Calculations on antimony incorporated on the zinc sublattice (SbZn) (site 3 of 6) in Zn6S4SeTe in P3m1, No. 156 (sublattice concentration 1/18) with PBE yield a computed widest DOS gap near the Fermi level E_F of 0.409 eV and a computed occupied-unoccupied gap of 0.000 eV.
Calculations on In4TeSe2S in P3m1 with PBE+D3(BJ) yield a computed widest DOS gap near the Fermi level E_F of 0.220 eV and a computed occupied-unoccupied gap of 0.220 eV.
With LDA, we obtain for a neutral lithium monovacancy (VLi) in orthorhombic LiTiPO5 (calculated in a cell of 32 atoms) a computed widest DOS gap near the Fermi level E_F of 3.314 eV and a computed occupied-unoccupied gap of 0.000 eV.
With PBE, we obtain for an atomically thin sheet of GeS (germanium monosulfide) a computed widest DOS gap near the Fermi level E_F of 1.691 eV and a computed occupied-unoccupied gap of 1.691 eV.
With HSE06, we obtain for a neutral lithium monovacancy (VLi) in ordered Na0.25Li0.75H in Pm-3m, No. 221 (calculated in a cell of 32 atoms) (remark: doubtful: the moment doesn't fit the electron count, so bands are partly filled on this k-mesh) a computed widest DOS gap near the Fermi level E_F of 4.244 eV, a computed occupied-unoccupied gap of 0.000 eV, a total spin moment m_s of the cell of 0.750 μB and a highest spin magnetic moment among all atomic sites of 0.102 μB.
With HSEsol, we obtain for a neutral Sc vacancy (site 3 of 3) in Sc5GaN6 in P-3m1 (48-atom cell) (remark: doubtful: the moment doesn't fit the electron count, so bands are partly filled on this k-mesh) a computed widest DOS gap near the Fermi level E_F of 1.219 eV, a computed occupied-unoccupied gap of 0.000 eV, a total spin moment m_s of the cell of 1.5 μB and a highest spin magnetic moment among all atomic sites of 0.227 μB.
With HSE06@PBE, we obtain for a neutral arsenic-on-phosphorus antisite defect (AsP) in ordered InP0.5As0.5 in P3m1, No. 156 (calculated in a cell of 36 atoms) a computed widest DOS gap near the Fermi level E_F of 0.861 eV and a computed occupied-unoccupied gap of 0.861 eV.
With PBE, we obtain for a neutral bromine monovacancy (VBr) (next to 8 Br and 6 Cs) in Cs6CdZnBr10 in I-42m, No. 121 (calculated in a cell of 36 atoms) (remark: doubtful: the moment doesn't fit the electron count, so bands are partly filled on this k-mesh) a computed widest DOS gap near the Fermi level E_F of 3.033 eV and a computed occupied-unoccupied gap of 0.000 eV.